Computed values

## Cs$_2$C$_2$ (space group P$\bar{6}$2m)
DFT (r2SCAN) results
ΔH$_f$: 0.19 eV per atom

## Zn$_3$Ag$_2$Ba (space group P6/mmm)
DFT (r2SCAN) results
ΔH$_f$: -0.17 eV per atom